Computed values

compound & case & method & remark & result \\
\hline
methylated amorphous SiO2 (a model of SiOCH), with 2.8 Si-CH3 and 1.4 OH per nm² & reaction O-H* + MoCp2H2 → O-MoH(C5H5)2* + H2 (MoCp2H2 = bis(cyclopentadienyl)dihydridomolybdenum), 1.45 nm² cell & ωB97M-V//r2SCAN+rVV10 & r2SCAN+rVV10 missed its lab check on barriers; one patch of a glass that a learned potential made; the slab may have a lower form & transition-state energy relative to the adsorbed state 2.03 eV; apparent activation energy relative to the separated reactants 1.08 eV \\
otherwise H-passivated Si(001)-2×1 surface & reaction GeH3* + H* → GeH2* + H2(g) (elimination from an adsorbed fragment; the group's H leaves with the other site's H) at neighbouring atoms of two dimers in one row (Si-GeH3 and Si-H), surface supercell of 2.36 nm² & ωB97M-V//r2SCAN+rVV10 with a CCSD(T) cluster correction & not checked against measurements & activation energy 3.18 eV; backward barrier from the adsorbed products 2.01 eV \\